{"formula": "tetragonal AuPt₉Sn₂", "sg": "P4/mmm, #123", "case": "biaxially strained by +1% in the (001) plane", "xc": "HSEsol", "remark": "doubtful", "energy relative to the unstrained cell [meV/atom]": 1.329}
{"formula": "Pt5Sn2", "sg": "P4/mmm", "xc": "PBEsol", "bulk modulus [GPa]": 199}
{"formula": "monoclinic CaCd₂S₃", "sg": "C2/m, #12", "xc": "WC", "hole mass (harmonic mean over directions) [m_e]": 0.475}
{"formula": "rhombohedral ordered Ag₂Se₀.₅S₀.₅", "sg": "R3̄m, #166", "xc": "r2SCAN", "volume [Å³/atom]": 20.1}
{"formula": "monoclinic C₃InN₆Sc", "sg": "Cm, #8", "xc": "PET-OMat-S (machine-learned potential)", "remark": "without LO-TO splitting", "highest zone-center phonon frequency [cm-1]": 2106}
{"formula": "cubic AlLa₂ScSe₆", "sg": "Fm3̄m, #225", "xc": "PET-OMat-S (machine-learned potential)", "formation energy [eV/atom]": -1.34}
{"formula": "orthorhombic AgF₂Li", "sg": "Pmma, #51", "xc": "vdW-DF3-opt2", "formation energy [eV/atom]": -1.82}
{"formula": "orthorhombic O₃SnZr", "sg": "Amm2, #38", "xc": "PBEsol", "mean electron effective mass [m_e]": 0.36}